Task: estimate the MACE-MPA-0 (machine-learned potential) result for Mg5Pd4Ni in P4/mmm (remark: doubtful: it relaxed to a cell whose proportions differ from the given one's by over 8%).
Answer: min. optical phonon freq. at Γ (imag. as negative) 58.62 cm-1

Q: What does PBEsol give for YTi6Sn4 in R-3m?
A: The min. optical phonon freq. at Γ (imag. as negative) is 67.59 cm-1.